Calculated properties

With PBEsol, we obtain for the (001) surface plane of potassium hydride (space group Fm-3m, No. 225) (slab thickness = 5.6 Å) an E_vac − E_VBM of 3.8 eV.
Calculations on the (11-20) surface plane of Al1 Ga2 In2 Sb5 (space group R3m, No. 160) (slab thickness = 4.5 Å) with HSE06 yield a computed minimum direct band gap of 1.901 eV.
With PBEsol, we obtain for the (100) surface plane of α-niobium subcarbide (space group Pnma, No. 62) (slab thickness = 10.9 Å) a density of states within about 0.2 eV of the Fermi energy of 0.710 states/eV per atom.
Calculations on S1 Se5 Zr3 (space group Cm, No. 8) with LDA (remark: doubtful: it includes the strain energy of another functional's geometry) yield a heat of formation of -1.4 eV per atom.
With PBEsol, we obtain for the (010) surface of RuWO5 (space group Amm2) (5.9 Å film) a work function of 5.0 eV.
Calculations on Co1 Ni1 Si2 Ti2 (space group Pmn21, No. 31) with PBEsol yield a density of states within about 0.4 eV of the Fermi energy of 0.717 states/eV per atom.
With PBEsol, we obtain for the (11-20) surface of WC-type MoN (space group P-6m2) (4.3 Å film) a density of states within about 0.2 eV of the Fermi energy of 0.746 states/eV per atom.
With LDA, we obtain for neutral interstitial N (N_i) in hafnium diboride (space group P-3m1, No. 164) (simulation box of 54 atoms) a density of states within about 0.4 eV of the Fermi energy of 0.122 states/eV per atom.
With PBE, we obtain for a neutral Mg-on-Zn antisite in MgZnGe2O6 (space group Pmc21) (40-atom cell) an avg. 1NN radial relaxation around the defect (+ outward, − inward) of 0.002 Å and a maximum displacement of a host atom from its unrelaxed position of 0.086 Å.
Calculations on Al3 Ge1 Si4 Ti4 (space group C2, No. 5) with PW91 yield a density of states within about 0.4 eV of the Fermi energy of 0.662 states/eV per atom and an energy relative to the composition-weighted average of TiSiGe and TiAlSi in their Fdd2 forms of -12.68 meV atom⁻¹.
Calculations on a 2D sheet of Al6 S1 Se5 with PBE0@PBE yield an E_vac − E_VBM of 6.8 eV.
With r2SCAN, we obtain for Zr6CN5 (space group Cmmm) a density of states within about 0.4 eV of the Fermi energy of 0.284 states/eV per atom.
Calculations on the (010) surface plane of C1 Hf2 N2 Ti1 (space group Imm2, No. 44) (slab thickness = 11.3 Å) with r2SCAN yield a work function of 2.6 eV.
With PBEsol, we obtain for the (10-11) surface plane of Cu1 Mn4 (space group R-3m, No. 166) (slab thickness = 8.5 Å) (remark: doubtful) a density of states within about 0.2 eV of the Fermi energy of 1.256 states/eV per atom.
With PBE, we obtain for the (10-10) surface plane of wurtzite aluminum nitride (slab thickness = 16.2 Å) a computed electronic band gap of 2.9 eV. Experiment gives bulk AlN (wurtzite, P63mc) a band gap of 6.28 eV (300 K).
With LDA, we obtain for a neutral Si vacancy (V_Si) (site 5 of 8) in Ge1 Si2 (space group P3m1, No. 156) (simulation box of 48 atoms) a computed energy gap between occupied and unoccupied states of 0.000 eV.
With PBE, we obtain for the (110) surface of B2 CoFe (space group Pm-3m) (5.9 Å film) (remark: doubtful: it includes the strain energy of another functional's geometry) a surface energy γ of 2.6 J m-2.
With PBEsol, we obtain for a neutral Mo vacancy (V_Mo) (site 1 of 2) in Mo1 N2 W1 (space group Pmm2, No. 25) (32-atom host supercell, chemical potentials taken from the elemental phases) a defect formation enthalpy ΔH_f of -0.5 eV.
Calculations on the (010) surface plane of Co1 Fe3 Ni2 (space group C2/m, No. 12) (slab thickness = 5.4 Å) with r2SCAN yield a work function of 4.6 eV.
Calculations on B1 C1 Si4 Ti12 (space group P-62m, No. 189) with PBE yield a density of states within about 0.4 eV of the Fermi energy of 0.618 states/eV per atom and an energy relative to the composition-weighted average of Ti6BSi2 and Ti6CSi2 in their P-62m forms of -3.268 meV atom⁻¹.
With rSCAN, we obtain for a substitutional S impurity at the P site (S_P) in F1 P1 Pb2 (space group R-3m, No. 166) (with 25% sulfur) (remark: doubtful) a density of states within about 0.4 eV of the Fermi energy of 0.196 states/eV per atom.
Calculations on a neutral Ti vacancy (next to 2 C and 4 N) in Ti5CN4 (space group C2/m) (30-atom cell) with PBEsol yield a density of states within about 0.4 eV of the Fermi energy of 0.293 states/eV per atom.
With PBE, we obtain for the (100) surface of InGa4P5 (space group Imm2) (5.9 Å film) an average nearest-neighbor distance ⟨d_NN⟩ of 2.382 Å, a vertical distance between the film's topmost and bottommost nuclei of 4.599 Å and a minimum nearest-neighbour distance of 2.341 Å.
With r2SCAN, we obtain for Hf1 O5 W1 (space group Pm, No. 6) (remark: doubtful: the average over energy may be far from the value at the Fermi level itself, and can even change the other way) a density of states within about 0.4 eV of the Fermi energy of 0.016 states/eV per atom.
Calculations on Hf1 O6 Sr2 Zr1 (space group R3m, No. 160) with PBEsol yield an effective mass of electrons of 0.64 mₑ.
With vdW-DF, we obtain for a substitutional Sn impurity at the Cr site (Sn_Cr) in Cr1 S4 Ta1 (space group P-6m2, No. 187) (substitution level 1/4) a density of states within about 0.4 eV of the Fermi energy of 0.564 states/eV per atom, a spin polarization around the Fermi energy of 5.17 %, a total magnetic moment per cell of 4.148 μ_B and a largest local magnetic moment (spin contribution) of 1.632 μ_B.
With HSE06@PBE, we obtain for neutral interstitial O (O_i) in alpha-germanium monotelluride (simulation box of 32 atoms) a computed maximum gap around the Fermi energy of 0.743 eV and a computed energy gap between occupied and unoccupied states of 0.743 eV. In the lab, undoped GeTe (R3m) shows an optical gap of 0.8 eV (crystalline, approximate absorption edge, probably Burstein-shifted above the true gap).
Calculations on Al4 As3 B4 N4 P1 (space group P-6m2, No. 187) with MACE-MPA-0+D3(BJ) (machine-learned potential) (remark: doubtful: it relaxed to a cell whose proportions differ from the given one's by over 8%) yield a maximum zone-centre phonon frequency ω_max of the modelled cell of 802.3 cm^-1 and an energy relative to the composition-weighted average of AlBNAs and AlBNP in their P-6m2 forms of 0.618 meV atom⁻¹.
With LDA, we obtain for a neutral In vacancy (V_In) in Ga1 In1 S2 (space group R3m, No. 160) (simulation box of 28 atoms) (remark: doubtful: the moment doesn't fit the electron count, so bands are partly filled on this k-mesh) a total magnetic moment per cell of 0.556 μ_B and a largest local magnetic moment (spin contribution) of 0.153 μ_B.
With PBE+D3(BJ), we obtain for a neutral Nb interstitial in NbMoSe4 (space group P-6m2) (24-atom cell, from the pure elements) a defect formation enthalpy ΔH_f of 0.8 eV.
With PBEsol, we obtain for neutral interstitial Li (Li_i) in magnesium silicide (space group Fm-3m, No. 225) (simulation box of 24 atoms) a maximum displacement of a host atom from its unrelaxed position of 0.081 Å.
With r2SCAN, we obtain for a neutral Sb vacancy (V_Sb) (next to 4 In and 2 Sb) in Ga1 In1 Sb2 (space group Cm, No. 8) (32-atom host supercell, chemical potentials taken from the elemental phases) (remark: doubtful: it includes the strain energy of another functional's geometry) a defect formation enthalpy ΔH_f of 0.5 eV.